crystal	system	functional	remark	¹⁷O quadrupole coupling constant (C_Q) [MHz]
a-InGaZnO4	O atom (bonded to 2 Ga and 1 Zn; 2.68 Å from the defect) at an O vacancy (charge +2; the missing O was bonded to 2 Ga and 1 Zn; nearest metals Ga at 1.6 Å, Zn at 1.9 Å, Zn at 2.5 Å, Ga at 2.8 Å and Zn at 3.1 Å)	HSE06 on r²SCAN geometries	such values missed their lab check; a learned potential made the glass; includes a lasting rearrangement of the glass	4.87